Computed values

r²SCAN+rVV10 gives AgCd2GaTe4 (I-42m) a r2SCAN Boltzmann-transport lattice thermal conductivity κl along the best-conducting direction at room temperature of 2.08 W m⁻¹ K⁻¹.